Simulation summary

Task: estimate the TM result for a (010) slab of Ti2Te3 [C2/m, no. 12] (3.7 Å slab).
Answer: valence band maximum below the vacuum level 4.8 eV

Q: What does OFR2 give for a (100) slab of HfO2 (hafnium(IV) oxide) [C2/m, no. 12] (10.3 Å slab)?
A: The valence band maximum below the vacuum level is 7.0 eV.

Q: What does PBEsol+D3(BJ) give for a (010) slab of CdGePAs [Cc, no. 9] (8.2 Å slab)?
A: The valence band maximum below the vacuum level is 5.1 eV.

Q: What does rev-vdW-DF2 give for a two-dimensional (2D) nanosheet of Sn2O3 (ditin trioxide)?
A: The valence band maximum below the vacuum level is 5.5 eV.

Q: What does DFT (r2SCAN) give for the (110) surface of CdSiSb2 [I-42d] (4.5 Å film)?
A: The valence band maximum below the vacuum level is 5.2 eV.

Task: estimate the r2SCAN+rVV10 result for the (010) surface of MgCN2 [Pnma] (4.9 Å film).
Answer: valence band maximum below the vacuum level 5.3 eV

Q: What does r2SCAN+D3(BJ) give for a sheet of InGaSe3 [P21/m] (3 layers) (remark: doubtful)?
A: The valence band maximum below the vacuum level is 5.8 eV.

Q: What does r2SCAN+D3(BJ)-ATM give for a (100) slab of ZnInNO [Pca21, no. 29] (5.9 Å slab)?
A: The valence band maximum below the vacuum level is 5.2 eV.

Q: What does LAK give for a two-dimensional (2D) nanosheet of GeSb2Se4 [R3m, no. 160] (1L) (remark: doubtful)?
A: The valence band maximum below the vacuum level is 5.7 eV.

Task: estimate the SCAN+rVV10 result for a (100) slab of orthorhombic indium(III) tungstate (13.5 Å slab).
Answer: valence band maximum below the vacuum level 8.5 eV

Task: estimate the DFT (PBEsol) result for a (11-20) slab of Ga3NPSb [P3m1, no. 156] (5.6 Å slab).
Answer: valence band maximum below the vacuum level 4.8 eV

Q: What does DFT (PBEsol) give for a (11-20) slab of CsScGeBr6 [P312, no. 149] (10.5 Å slab)?
A: The valence band maximum below the vacuum level is 6.1 eV.